Calculated properties

formula & system & theory & remark & result \\
\hline
clean W(110) surface & C atom (in C6H5S; bonded to H and 2 C, and to 2 W of the surface) of reacted PhSH (split into C6H5S (on W) and H (on W)), coverage 0.88 × 10¹⁴ cm⁻² & r²SCAN on r²SCAN+rVV10 geometries & other products may be lower & net Bader charge of the carbon atom in the ground state -0.32 e; final-state Bader charge of C, including the core-hole charge -1.22 e; extra electrons in the adsorbate's Bader volumes with the core hole relative to the ground state (overestimate of charge transfer) 0.82 \\
Ru(0001) surface with a 1/4 ML p(2×2) oxygen adlayer in hcp hollow sites & surface Ru atom (bonded to H, O and 9 Ru; 1.1 Å below the adsorbate-free surface's top heavy atom) beside the adsorbed product of the step NH3 → NH2* + H* (NH3 dissociates at a bond to H), coverage 0.99 × 10¹⁴ cm⁻² & r²SCAN+rVV10 & the product may have lower forms & bond length d(Ru-H) 1.95 Å; bond length d(Ru-O) 2.01 Å; smallest bond length d(Ru–Ru) 2.54 Å; maximum bond distance r$_{max}$(Ru–Ru) 2.86 Å \\